Calculated properties

r2SCAN predicts that the Nb-Si pair (NbHf–SiHf) in monoclinic hafnia (space group No. 14) (total magnetic moment 2 μB for q = -1 and 1 μB for q = -2, metastable configuration at q = -1) (remark: may be a broken-symmetry spin state) has a ΔQ (-1/-2) of 1.44 amu^½ Å and a maximum displacement of any atom between the q = -1 and q = -2 geometries of 0.13 Å.